Computed values

Ni(CH3NC(CH3)NCH2)(Me-amd) adsorbed on Ni/Si-terminated NiSi(010) (axes b < a < c) (Me-amd: N,N'-dimethylacetamidinate) was studied in rev-vdW-DF2 (remark: this method missed its lab check; the surface itself rearranges), where its E$_{form}$ using solid Ni and CH$_4$, NH$_3$ and H$_2$ gases as references equals 5.57 eV.

Within r²SCAN+rVV10, the etch step *InF3 + HF(g) → *InF3-F + H (on 1 O) (HF splitting its H-F bond) on bixbyite In$_2$O$_3$(111) fluorinated to 10.1 F nm⁻² (at a site with one In that starts bonded to O at 2.09, O at 2.17, O at 2.29, F at 2.11, F at 2.16 and F at 2.24 Å, 1.78 nm² cell) (remark: not checked against measurements; the surface has many forms, and lower ones may exist) is found to have an adsorption energy E$_{ads}$ before reaction (negative = exothermic) of -0.99 eV.

Ag at the Si position in α-quartz silicon dioxide (total magnetization (μB): 1 for q = -2, 0 for q = -3, metastable minimum for q = -2) was studied in DD-r²SCAN (remark: an unsure charge correction), where its configuration-coordinate difference ΔQ between the q = -2 and q = -3 equilibrium geometries equals 11.39 amu^½ Å and its maximum ionic displacement between the -2 and -3 charge states equals 0.95 Å.

Within rev-vdW-DF2, a Sb adatom on bare GaN(10-10) (remark: the same calculation in r2SCAN+rVV10 missed its lab check on barriers) is found to have an adatom migration barrier for hopping in the most favourable direction of 0.799 eV and a hopping diffusion barrier along the second easiest direction of 1.586 eV.